PET-OMAD-S (machine-learned potential) predicts that rock-salt PbTe [Fm-3m] has a ν_VRH of 0.285, a longitudinal acoustic velocity (polycrystalline average) of 2.816 km s⁻¹, a transverse sound velocity vt of the polycrystalline aggregate of 1.543 km s⁻¹ and an elastic-constant Debye temperature TD of 159.1 K. In the lab, it shows a Poisson's ratio of 0.28 (300 K, ultrasonic pulse-echo), a longitudinal speed of sound of 2900 m/s (NaCl type), a transverse speed of sound of 1600 m/s (NaCl type) and a Debye temperature of 136 K (from elastic constants, ultrasonic wave velocity).